cyclo[CH(O)CHCHCHCH] adsorbed on Ir(211)
functional: RPBE//rev-vdW-DF2
remark: the same calculation in rev-vdW-DF2 missed its lab check
reaction energy to form it from the gases H₂O, CH₄ and H₂: 5.90 eV

amorphous oxide of Ga and Zn in the atomic ratio 5:1, O atom (bonded to 2 Ga and 1 Zn at 1.83 to 1.99 Å) (the higher in coupling of 2 such), defect-free, quenched sample 2
functional: r²SCAN with semicore states
remark: such values missed their lab check; a learned potential made the glass
¹⁷O NMR quadrupolar coupling parameter C_Q: 5.45 MHz

bare RuAl(110), intact adsorbed SiF2, coverage 1.00 per nm²
functional: r²SCAN on r²SCAN+rVV10 geometries
work function Φ of the adsorbate/substrate system: 5.39 eV

bare W(110), full inhibitor layer of methanethiol (bound by MeSH → CH3S* + ½ H2), 1.48 nm² cell, 8.1 molecules per nm²
functional: RPBE//r²SCAN+rVV10
remark: r2SCAN+rVV10 missed its lab check on layers' densities and losses; its electronic state is in doubt
mean ΔE_rxn per molecule: -0.90 eV
reaction energy for returning the most weakly bound molecule to the layer: 0.55 eV